Calculated properties

Ca2PdGa3Al4 in P-4m2 by PBEsol → cell volume per atom 19.1 A^3/atom